DFT results

WMoGe₂Si₂(100) slab (C2/m), 8.1 Å film; BLYP (remark: doubtful: it includes the strain energy of another functional's geometry); surface energy 1.0 J/m²
ordered Sc₀.₇₅In₀.₂₅N(110) slab (P4/mmm), 9.1 Å film; r2SCAN+D3(BJ)-ATM; surface energy 1.4 J/m²
HfMoCN(112̄0) slab (P3m1), 7.4 Å film; DFT (LDA); surface energy 3.1 J/m²
HfZrCN(112̄0) slab (R3m), 6.5 Å film; vdW-DF (remark: doubtful: it includes the strain energy of another functional's geometry); surface energy 3.1 J/m²
CrB-type HfNi(001) slab, 10.0 Å film; SevenNet-l3i5 (machine-learned potential); surface energy 1.5 J/m²
B3 aluminum arsenide(110) slab, 6.1 Å film; DFT (LDA) (remark: doubtful: it includes the strain energy of another functional's geometry); surface energy 0.9 J/m²
Ni2Ge (Pnma), (010) surface, 3.8 Å film; PET-OMat-S (machine-learned potential); surface energy 1.5 J/m²
RuRhAl₂(110) slab (P4/mmm), 8.4 Å film; DFT-PBEsol; surface energy 2.5 J/m²
ordered PdGe₀.₅Si₀.₅(010) slab (P2₁/m), 5.2 Å film; DFT-PBE (remark: doubtful: it includes the strain energy of another functional's geometry); surface energy 1.3 J/m²
CdSbS₂Cl(001) slab (Pnma), 12.8 Å film; DFT-PBE; surface energy 0.2 J/m²
γ-yttrium disilicate(010) slab, 10.8 Å film; DFT (LDA) (remark: doubtful: it includes the strain energy of another functional's geometry); surface energy 1.3 J/m²
TiTaCN (R3m), (11-20) surface, 4.6 Å film; DFT-PBEsol; surface energy 3.4 J/m²
dhcp cobalt(101̄0) slab, 8.6 Å film; DFT-r2SCAN (remark: doubtful: it includes the strain energy of another functional's geometry); surface energy 2.4 J/m² [experiment: Co (phase not stated): mean surface energy 2.282 J/m² (high temperature, printed temperature unit doubtful)]
GaAl4P5 (R3m), (11-20) surface, 5.8 Å film; PBE+D3(BJ) (remark: doubtful: it includes the strain energy of another functional's geometry); surface energy 1.2 J/m²
omega-phase titanium(101̄0) slab, 6.6 Å film; DFT-PBE; surface energy 2.5 J/m² [experiment: Ti (P63/mmc): mean surface energy 1.7 J/m²]
ordered Zr₀.₅Ti₀.₅Si(100) slab (Pmn2₁), 3.7 Å film; DFT-PBE; surface energy 1.9 J/m²
altaite (lead telluride), (001) facet, 16.1 Å film; WC; surface energy 0.2 J/m²
PbHCl(112̄0) slab (P6₃/mmc), 7.8 Å film; DFT-PBE (remark: doubtful: it includes the strain energy of another functional's geometry); surface energy 0.1 J/m²
ordered SnS₁.₅Se₀.₅(110) slab (Imm2), 10.5 Å film; PW91 (remark: doubtful: it includes the strain energy of another functional's geometry); surface energy 0.3 J/m²
fluorite calcium fluoride(111) slab, 15.7 Å film; DFT-PBEsol; surface energy 0.4 J/m² [experiment: surface energy 0.45 J/m² ((111) face, 298 K)]
In₂GaP₃(010) slab (Imm2), 12.1 Å film; MACE-MPA-0+D3(BJ) (machine-learned potential); surface energy 0.8 J/m²
chalcopyrite cadmium tin arsenide(110) slab, 6.5 Å film; PBE+D3 (remark: doubtful: it includes the strain energy of another functional's geometry); surface energy 0.7 J/m²
scandium aluminate(100) slab (C2/m), 12.3 Å film; rigid-ion Morse (force field); surface energy 1.0 J/m²
tetragonal silver gallium sulfide(110) slab, 14.0 Å film; SevenNet-l3i5 (machine-learned potential); surface energy 0.4 J/m²